Computed values

KIrPtAs2 (space group #119), spin-unpolarized by r2SCAN -> density 8.84 g cm⁻³, cohesive energy 4.34 eV/atom, Fermi-level density of states 0.53 per eV per atom
MnFe3B (space group Pm-3m) by r2SCAN -> density 6.47 g cm⁻³, cohesive energy 4.52 eV/atom, Fermi-level density of states 0.578 per eV per atom
Na2O (space group Fm-3m) by PBE -> density 2.36 g cm⁻³, energy relative to competing phases -331 meV atom⁻¹, cohesive energy 2.96 eV/atom [lab value: density = 2.395 g/cm³, cohesive energy = 3.03 eV per atom (heats of formation)]
KBeVO4 (space group #82) by r2SCAN -> density 2.58 g cm⁻³, energy relative to competing phases -8 meV atom⁻¹, cohesive energy 5.63 eV/atom
Ba4SbI5 (space group #65) by r2SCAN+rVV10 -> density 4.30 g cm⁻³, energy relative to competing phases 64 meV atom⁻¹, cohesive energy 3.76 eV/atom
Ni4CuAl3 (space group #166) by PBE -> density 6.62 g cm⁻³, cohesive energy 4.62 eV/atom, Fermi-level density of states 0.51 per eV per atom
(SClF2)(AsF6) (space group #4) by r2SCAN+D4 -> density 2.87 g cm⁻³, energy relative to competing phases 16 meV atom⁻¹
Mg2(PO4)F (space group #141) by r2SCAN+U -> density 3.08 g cm⁻³ [lab value: Mg2(PO4)F (wagnerite, P21/c): density = 3.15 g/cm³ (298 K)]
B2 TaRu by PBEsol -> density 15.13 g cm⁻³, Fermi-level density of states 1.64 per eV per atom [lab value: TaRu (L1_0, P4/mmm): density = 14.83 g/cm³]
orthorhombic CeTaO4 by PBE -> density 7.67 g cm⁻³, energy relative to competing phases 18 meV atom⁻¹, cohesive energy 7.31 eV/atom, Fermi-level density of states 0.40 per eV per atom
Nd5Fe2O12 (space group #5) by r2SCAN+U -> density 6.33 g cm⁻³, energy relative to competing phases 61 meV atom⁻¹
TaCo7P2 (space group #139) by r2SCAN -> density 9.55 g cm⁻³, cohesive energy 5.05 eV/atom, Fermi-level density of states 0.539 per eV per atom
cubic perovskite BaSiO3 by r2SCAN -> density 6.51 g cm⁻³, energy relative to competing phases 521 meV atom⁻¹, cohesive energy 5.77 eV/atom [lab value: BaSiO3 (orthorhombic, P212121): density = 4.399 g/cm³ (298 K)]
KZn4TlSb4 (space group #23) by r2SCAN -> density 5.67 g cm⁻³, energy relative to competing phases 110 meV atom⁻¹, cohesive energy 2.00 eV/atom, Fermi-level density of states 0.52 per eV per atom
LuBiO2Cl2 (space group Pmma) by r2SCAN+rVV10 -> density 7.81 g cm⁻³, cohesive energy 5.01 eV/atom
Cs3AgPt2Te4 (space group #12) by r2SCAN -> density 6.70 g cm⁻³, cohesive energy 3.32 eV/atom
TaMo2B4 (space group #71) by r2SCAN -> density 10.08 g cm⁻³, cohesive energy 6.89 eV/atom, Fermi-level density of states 0.34 per eV per atom
PdBrCl (space group #148) by r2SCAN+rVV10 -> density 4.94 g cm⁻³, energy relative to competing phases 9 meV atom⁻¹, cohesive energy 2.96 eV/atom
LaIrH6 (space group #166) by r2SCAN -> density 7.22 g cm⁻³, energy relative to competing phases 102 meV atom⁻¹, cohesive energy 3.64 eV/atom
Fe5Zn2P (space group #140) by r2SCAN -> density 7.40 g cm⁻³, energy relative to competing phases 178 meV atom⁻¹, cohesive energy 3.67 eV/atom, Fermi-level density of states 0.31 per eV per atom
Mg2MnPBr3 (space group #156) by r2SCAN -> density 3.63 g cm⁻³, energy relative to competing phases 10 meV atom⁻¹, cohesive energy 3.33 eV/atom
Sr2Pt3O8 (space group #166) by r2SCAN -> density 7.93 g cm⁻³, energy relative to competing phases -15 meV atom⁻¹, cohesive energy 4.83 eV/atom
Hf4RuPt6Ga6 (space group #229) by r2SCAN -> density 14.48 g cm⁻³, energy relative to competing phases 49 meV atom⁻¹, cohesive energy 5.78 eV/atom
Fe2CrS4 (space group #74) by r2SCAN -> density 3.97 g cm⁻³, energy relative to competing phases 8 meV atom⁻¹, cohesive energy 4.25 eV/atom, Fermi-level density of states 0.68 per eV per atom
CeFeB4 (space group #65) by r2SCAN -> density 6.59 g cm⁻³, energy relative to competing phases 48 meV atom⁻¹, cohesive energy 6.07 eV/atom, Fermi-level density of states 0.24 per eV per atom
Sn5Sb2Te8 (space group #139) by r2SCAN+rVV10 -> density 6.42 g cm⁻³, energy relative to competing phases 38 meV atom⁻¹, cohesive energy 3.06 eV/atom, Fermi-level density of states 0.22 per eV per atom
ScB12 (space group Fm-3m) by r2SCAN -> density 2.86 g cm⁻³, energy relative to competing phases -18 meV atom⁻¹, cohesive energy 6.25 eV/atom, Fermi-level density of states 0.08 per eV per atom [lab value: density = 2.836 g/cm³ (cubic, X-ray density)]
BaMn2O3 (space group #71) by r2SCAN+rVV10 -> density 5.93 g cm⁻³, cohesive energy 5.25 eV/atom
pyrite-type PtO2 by r2SCAN+rVV10 -> density 12.78 g cm⁻³, energy relative to competing phases 38 meV atom⁻¹, cohesive energy 4.57 eV/atom [lab value: PtO2 (P-3m1): density = 10.2 g/cm³]
NiRh3AlSi3 (space group #146) by r2SCAN -> density 7.82 g cm⁻³, energy relative to competing phases 17 meV atom⁻¹, cohesive energy 5.64 eV/atom, Fermi-level density of states 0.09 per eV per atom
K2AuBi (space group #63) by r2SCAN -> density 5.66 g cm⁻³, energy relative to competing phases -40 meV atom⁻¹, cohesive energy 2.38 eV/atom
NiMn4F10 (space group #136) by r2SCAN+U -> density 4.06 g cm⁻³, energy relative to competing phases 2 meV atom⁻¹